{"formula": "Pt3In", "sg": "C2/m", "case": "neutral vacant platinum site (site 1 of 3), 32-atom cell, In-rich", "xc": "DFT-r2SCAN", "formation enthalpy [eV]": 0.19}
{"formula": "Nb2W2CN3", "sg": "P3m1", "case": "bismuth atom occupying a tungsten lattice site (site 1 of 4), 25% Bi", "xc": "PBEsol+DMFT", "largest persistent d-electron local moment in the paramagnet [Bohr magnetons]": 0.051, "largest instantaneous d-electron local moment [Bohr magnetons]": 1.628}
{"formula": "Ba4IrCuZn2", "sg": "P-6m2", "case": "(11-20) surface plane, 6.6 Å film", "xc": "GAM", "vacuum work function [eV]": 2.59}
{"formula": "rubidium indium diselenide", "sg": "C2/m", "xc": "AK13", "remark": "doubtful", "electron effective mass [m_0]": 0.56}